Relaxed structures from a DFT study of SiC (F-43m); in uniaxial strain normal to (111)

They can include metastable forms, forms that only their symmetry keeps from distorting, and reference structures, such as a clean host or a free molecule. Many lattices were held, and may come from another functional.

The crystal (SiC), relaxed in r2SCAN with its uniaxial tensile strain held at 1.2% and no other strain:
{"group": "R3m", "cell": {"a": 3.079, "c": 7.633}, "sites": [["C", "3a", 0, 0, 0.7503], ["Si", "3a", 0, 0, 0.9997]]}

The crystal (SiC), relaxed in r2SCAN with its uniaxial tensile strain held at 3% and no other strain:
{"group": "R3m", "cell": {"a": 3.079, "c": 7.769}, "sites": [["C", "3a", 0, 0, 0.7506], ["Si", "3a", 0, 0, 0.9994]]}

The crystal (SiC), relaxed in r2SCAN with its uniaxial tensile strain held at 6% and no other strain:
{"group": "R3m", "cell": {"a": 3.079, "c": 7.995}, "sites": [["C", "3a", 0, 0, 0.7508], ["Si", "3a", 0, 0, 0.9992]]}

The crystal (SiC), relaxed in r2SCAN with its uniaxial tensile strain held at 9% and no other strain:
{"group": "R3m", "cell": {"a": 3.079, "c": 8.222}, "sites": [["C", "3a", 0, 0, 0.7503], ["Si", "3a", 0, 0, 0.9997]]}

The crystal (SiC), relaxed in r2SCAN with its uniaxial tensile strain held at 12% and no other strain:
{"group": "R3m", "cell": {"a": 3.079, "c": 8.448}, "sites": [["C", "3a", 0, 0, 0.7491], ["Si", "3a", 0, 0, 0.0009]]}

The crystal (SiC), relaxed in r2SCAN with its uniaxial tensile strain held at 18% and no other strain:
{"group": "R3m", "cell": {"a": 3.079, "c": 8.901}, "sites": [["C", "3a", 0, 0, 0.7437], ["Si", "3a", 0, 0, 0.0063]]}

The crystal (SiC), relaxed in r2SCAN with its uniaxial tensile strain held at 16.5% and no other strain:
{"group": "R3m", "cell": {"a": 3.079, "c": 8.787}, "sites": [["C", "3a", 0, 0, 0.7453], ["Si", "3a", 0, 0, 0.0047]]}

The crystal (SiC), relaxed in r2SCAN with its uniaxial tensile strain held at 15% and no other strain:
{"group": "R3m", "cell": {"a": 3.079, "c": 8.674}, "sites": [["C", "3a", 0, 0, 0.7467], ["Si", "3a", 0, 0, 0.0033]]}

The crystal (SiC), relaxed in PBEsol with its uniaxial tensile strain held at 1.2% and no other strain:
{"group": "R3m", "cell": {"a": 3.083, "c": 7.641}, "sites": [["C", "3a", 0, 0, 0.7504], ["Si", "3a", 0, 0, 0.9996]]}

The crystal (SiC), relaxed in PBEsol with its uniaxial tensile strain held at 3% and no other strain:
{"group": "R3m", "cell": {"a": 3.083, "c": 7.777}, "sites": [["C", "3a", 0, 0, 0.7508], ["Si", "3a", 0, 0, 0.9992]]}

The crystal (SiC), relaxed in PBEsol with its uniaxial tensile strain held at 6% and no other strain:
{"group": "R3m", "cell": {"a": 3.083, "c": 8.004}, "sites": [["C", "3a", 0, 0, 0.7511], ["Si", "3a", 0, 0, 0.9989]]}

The crystal (SiC), relaxed in PBEsol with its uniaxial tensile strain held at 9% and no other strain:
{"group": "R3m", "cell": {"a": 3.083, "c": 8.23}, "sites": [["C", "3a", 0, 0, 0.7508], ["Si", "3a", 0, 0, 0.9992]]}

The crystal (SiC), relaxed in PBEsol with its uniaxial tensile strain held at 12% and no other strain:
{"group": "R3m", "cell": {"a": 3.083, "c": 8.457}, "sites": [["C", "3a", 0, 0, 0.7498], ["Si", "3a", 0, 0, 0.0002]]}

The crystal (SiC), relaxed in PBEsol with its uniaxial tensile strain held at 18% and no other strain:
{"group": "R3m", "cell": {"a": 3.083, "c": 8.91}, "sites": [["C", "3a", 0, 0, 0.7451], ["Si", "3a", 0, 0, 0.0049]]}

The crystal (SiC), relaxed in PBEsol with its uniaxial tensile strain held at 15% and no other strain:
{"group": "R3m", "cell": {"a": 3.083, "c": 8.683}, "sites": [["C", "3a", 0, 0, 0.7478], ["Si", "3a", 0, 0, 0.0022]]}

The crystal (SiC), relaxed in RPBE with its uniaxial tensile strain held at 1.2% and no other strain:
{"group": "R3m", "cell": {"a": 3.11, "c": 7.71}, "sites": [["C", "3a", 0, 0, 0.7503], ["Si", "3a", 0, 0, 0.9997]]}

The crystal (SiC), relaxed in RPBE with its uniaxial tensile strain held at 3% and no other strain:
{"group": "R3m", "cell": {"a": 3.11, "c": 7.847}, "sites": [["C", "3a", 0, 0, 0.7507], ["Si", "3a", 0, 0, 0.9993]]}

The crystal (SiC), relaxed in RPBE with its uniaxial tensile strain held at 6% and no other strain:
{"group": "R3m", "cell": {"a": 3.11, "c": 8.076}, "sites": [["C", "3a", 0, 0, 0.7508], ["Si", "3a", 0, 0, 0.9992]]}

The crystal (SiC), relaxed in RPBE with its uniaxial tensile strain held at 9% and no other strain:
{"group": "R3m", "cell": {"a": 3.11, "c": 8.304}, "sites": [["C", "3a", 0, 0, 0.7503], ["Si", "3a", 0, 0, 0.9997]]}

The crystal (SiC), relaxed in RPBE with its uniaxial tensile strain held at 12% and no other strain:
{"group": "R3m", "cell": {"a": 3.11, "c": 8.533}, "sites": [["C", "3a", 0, 0, 0.7491], ["Si", "3a", 0, 0, 0.0009]]}

The crystal (SiC), relaxed in RPBE with its uniaxial tensile strain held at 18% and no other strain:
{"group": "R3m", "cell": {"a": 3.11, "c": 8.99}, "sites": [["C", "3a", 0, 0, 0.7433], ["Si", "3a", 0, 0, 0.0067]]}

The crystal (SiC), relaxed in RPBE with its uniaxial tensile strain held at 16.5% and no other strain:
{"group": "R3m", "cell": {"a": 3.11, "c": 8.876}, "sites": [["C", "3a", 0, 0, 0.7454], ["Si", "3a", 0, 0, 0.0046]]}

The crystal (SiC), relaxed in RPBE with its uniaxial tensile strain held at 15% and no other strain:
{"group": "R3m", "cell": {"a": 3.11, "c": 8.762}, "sites": [["C", "3a", 0, 0, 0.7467], ["Si", "3a", 0, 0, 0.0033]]}
